{"formula": "KYHgSe3", "sg": "Cmcm", "xc": "r²SCAN+rVV10", "energy of formation [eV per atom]": -1.4}